Calculated properties

crystal, symmetry, case, theory, calculated bandgap [eV]
GeSi2N4, "Pm, #6", at 4.5 GPa, HSE06@PBE, 5.4
In4Al2N4AsP, "Cm, #8", "ε_[010] = +1%, uniaxial", mBJ, 0.2
ordered In0.5AlGa0.5O3, "R3, #146", +1% (0001) biaxial strain, BLYP+D3(BJ), 2.9
GeZrO3, "I4/m, #87", at 0.5 GPa, HSE06@PBE, 3.2
SrPbZrHfO6, "Pm, #6", -, PBE, 3.3
ordered NbAs0.25P0.75, "C2, #5", +0.5% (001) biaxial strain, PBE, 0.0
V2GaO4, "Fd-3m, #227", -1% (110) biaxial strain, LDA, 0.0
KS, "P63/mmc, #194", -, GW (G₀W₀@PBEsol), 3.6